Calculated properties

According to PBE+D3(BJ), monoclinic AgSbCl4 [C2/m, No. 12] (ε_biax = +1% in the (100) plane) has a distance from Cl to its farthest first-shell neighbor of 2.943 Å and a strain component in the direction normal to (100) of -1.013 %.

According to GGA-PBEsol, tetragonal Bi2RuVO6 (bismuth ruthenium vanadium oxide) [P4/mmm, No. 123] has a ρ of 9.383 g/cm3, an avg. NN distance rNN of 2.080 Å, a lattice constant a of 5.436 Å, a c-axis lattice parameter of 3.988 Å and a mean V-site bond distance (CN = 6) of 1.921 Å.

According to Stillinger-Weber (force field), HgZnS2 [P3m1] (+1.6% biaxial strain in the (0001) plane) has an elastic strain energy of 4.744 meV/atom and an average in-plane stress (tensile positive) of 2.098 GPa.

According to GGA-PBE, trigonal TiReS2Se2 [P3m1, No. 156] has a largest atomic spin magnetic moment of 0.442 μ_B.

According to GFN1-xTB (tight binding), GaAl5As6 [Pmm2] (-3% biaxial strain in the (001) plane) has an elastic strain energy of 10.95 meV/atom and an average in-plane stress (tensile positive) of -2.787 GPa.

According to GGA-PBE, half-Heusler MnCoSb [F-43m] has a magnetic moment per atom of 1.07 μB/atom. As measured, it has a saturation moment per atom of 1.33 μB (C1b).

According to GGA-PBEsol, tetragonal Ba3GeSe4 [P4/mmm, No. 123] has an E_f of -1.47 eV per atom.

According to RPBE, a two-dimensional structure of CuGaAsCl (lattice fixed to that of CuScAsCl) has a mean density of states in a window of roughly ±0.2 eV centred on EF of 0.570 states/eV per atom.